First-principles data

A Zn atom (bonded to 4 O at 1.90 to 2.17 Å) in low-density amorphous structure of InGaZnO4 at 4.75 grams per cubic centimetre (quenched structure 2, no defects) was studied in r2SCAN (remark: such values missed their lab check; a learned potential made the glass), where its quadrupole coupling C_Q of ⁶⁷Zn equals 24.0 MHz and its field-gradient asymmetry η equals 0.51.